GaN, manganese substituting for gallium, charge -1, spin 5/2, about C3v symmetry, nucleus: Ga with 4 N at 1.90 to 1.96 Å, 3.19 Å from the atom with the most spin, mean of 6 alike; PBEsol on HSE06 geometries; e²qQ/h for ⁶⁹Ga -11.9 MHz; integrated spin magnetization in the atom's Voronoi volume 0.015 electrons
beta-Ga₂O₃, magnesium substituting for gallium, charge 0, spin 1/2, on the Ga site with 6 O at a mean 2.00 Å, about C1 symmetry, nucleus: Ga with 6 O at 1.93 to 2.09 Å, 2.09 Å from the atom with the most spin; PBEsol on HSE06 geometries; e²qQ/h for ⁶⁹Ga 13.8 MHz; integrated spin magnetization in the atom's Voronoi volume -0.005 electrons
ZnGaInO₄ in P2/m, fluorine substituting for oxygen complexed with fluorine at an interstitial site, Ga and Zn ordered in rows, charge +1, spin 1/2, on the O site with 2 Ga and 2 Zn at a mean 1.99 Å, about C1 symmetry, nucleus: Ga with 4 O at 1.81 to 1.86 Å, 1.81 Å from the atom with the most spin; r2SCAN on HSE06 geometries; e²qQ/h for ⁶⁹Ga 8.84 MHz; integrated spin magnetization in the atom's Voronoi volume -0.008 electrons